Computed values

| Crystal | Symmetry | System | Theory | Remark | Result |
|---|---|---|---|---|---|
| SrTi<sub>4</sub>O<sub>8</sub> | R-3m | hafnium incorporated on the titanium sublattice (Hf<sub>Ti</sub>) (site 1 of 2), on 1 of 8 sublattice sites | r2SCAN | - | lattice constant a 5.965 Å; c-axis lattice parameter 18.03 Å; doped-site bond distance d<sub>avg</sub>, averaged over the 6 nearest neighbours 2.094 Å; ΔV/V (per-atom volumes) 2.334 % |
| Mg<sub>2</sub>PN<sub>3</sub> | Cmc2<sub>1</sub> | selenium incorporated on the nitrogen sublattice (Se<sub>N</sub>) (next to 2 P), on 1 of 18 sublattice sites | LDA | - | M<sub>tot</sub> per cell 0.999 μ_B; highest spin moment of any atom 0.131 μ_B |
| Sc<sub>5</sub>Ge<sub>3</sub> | Fmmm | neutral germanium monovacancy (V<sub>Ge</sub>) (9-fold site), 32 atoms/cell | r2SCAN | - | mean outward relaxation of the nearest neighbours around the defect -0.005 Å; largest host-atom relaxation distance 0.061 Å |
| Ba2AgCuTe2F2 | P-4m2 | neutral Ag vacancy, 32-atom cell, from the pure elements | SevenNet-l3i5 (machine-learned potential) | - | defect formation enthalpy ΔH<sub>f</sub> -0.06 eV |
| TiAl3 | P63/mmc | neutral Ti-on-Al antisite, 48-atom cell | PBEsol | - | D(E) averaged from about 0.4 eV below to about 0.4 eV above E<sub>F</sub> 0.590 states/eV per atom |
| Ga3NP2 | Imm2 | (010) surface, 21.9 Å film | r2SCAN | - | electron affinity (EA) 4.79 eV |
| SnGe<sub>5</sub>SSe<sub>5</sub> | Pm | - | r2SCAN | - | lattice constant a 6.820 Å; unit cell dimension b 3.933 Å; c-axis lattice parameter 10.76 Å |
| Nb3B4 | C2/m | Al substituting for B (3-fold site), 1 in 20 | r2SCAN+SOC | - | D(E) averaged from about 0.4 eV below to about 0.4 eV above E<sub>F</sub> 0.290 states/eV per atom |
| Y<sub>3</sub>RhGa<sub>3</sub>Si<sub>2</sub> | P-62m | (10-10) face, 17.7 Å thick | r2SCAN | - | workfunction 3.15 eV |
| HfV<sub>3</sub>Co<sub>4</sub>Si<sub>4</sub> | Pm | - | SevenNet-0 (machine-learned potential) | - | mean atomic volume 12.7 Å³/atom |
| Ag<sub>2</sub>In<sub>2</sub>SeTe<sub>3</sub> | C2 | bismuth incorporated on the tellurium sublattice (Bi<sub>Te</sub>) (site 1 of 2), on 1 of 12 sublattice sites | r2SCAN+D4 | - | M<sub>tot</sub> per cell 1 μ_B; highest spin moment of any atom 0.306 μ_B |
| Fe<sub>3</sub>PtPd<sub>2</sub> | Cmmm | neutral palladium-on-iron antisite (Pd<sub>Fe</sub>) (next to 4 Fe, 6 Pd and 2 Pt), 36 atoms/cell | PBEsol | - | mean outward relaxation of the nearest neighbours around the defect 0.029 Å; largest host-atom relaxation distance 0.064 Å |
| Sc7CoCl12 | R-3 | Zr substituting for Sc (next to 5 Cl and 1 Co), 1 in 14 | MACE-MPA-0 (machine-learned potential) | - | substitution energy E<sub>sub</sub> 0.99 eV |
| MgBe<sub>7</sub>C<sub>4</sub> | P-43m | - | r2SCAN | - | harmonic mean of the directional hole effective masses 0.345 m_e; shear modulus (VRH average) 144.5 GPa; isotropic Young's modulus in the Voigt–Reuss–Hill (VRH) scheme 343.6 GPa; formation energy referenced to the Fm-3m phases of Mg<sub>2</sub>C and Be<sub>2</sub>C 176.3 meV/atom; Poisson's ratio from the Hill-averaged bulk and shear moduli 0.189; polycrystalline P-wave velocity 12.32 km s⁻¹ |
| La<sub>5</sub>AgS<sub>8</sub> | I-4 | neutral sulfur monovacancy (V<sub>S</sub>) (site 2 of 2), pure-element reservoirs, 28-atom supercell | BLYP | doubtful: it includes the strain energy of another functional's geometry | defect formation enthalpy ΔH<sub>f</sub> 2.56 eV |
| Mo2Te3Se | - | sheet | r2SCAN | doubtful | ionization potential 4.98 eV |
| WPd<sub>4</sub>Au | Pmmm | (110) face, 4.5 Å thick | r2SCAN | - | surface formation energy 1.55 J/m^2 |
| HfTe2Cl2 | C2/m | (001) surface, 12.9 Å film | PBEsol | - | ionization potential 5.09 eV |
| In3GaSe4 | Pm | sheet, 1 layer | HSE06@PBE | - | computed direct band gap 2.380 eV |
| HfZr<sub>2</sub>S<sub>6</sub> | P-3m1 | (11-20) face, 9.4 Å thick | PBEsol | - | electron affinity (EA) 5.06 eV |
| Ca<sub>4</sub>AuZn | P4/mmm | neutral argon interstitial (Ar<sub>i</sub>), pure-element reservoirs, 24-atom supercell | r2SCAN+D3(BJ) | - | defect formation enthalpy ΔH<sub>f</sub> 2.59 eV |
| Cs8In4SeCl19 | I4/mmm | - | PBEsol+SOC | - | highest spin moment of any atom 0.465 μ_B; maximum absolute local orbital moment 0.420 μ_B |
| platinum(II) sulfide (PtS) | P4<sub>2</sub>/m | carbon incorporated on the sulfur sublattice (C<sub>S</sub>), on 1 of 16 sublattice sites | HSE06 | - | substitution energy E<sub>sub</sub> 4.52 eV |
| CaZr<sub>5</sub>N<sub>6</sub> | - | (010)-oriented film, t<sub>film</sub> ≈ 15 Å, surface ∥ parent {110}_cubic, outermost N → As | LDA | - | workfunction 4.70 eV |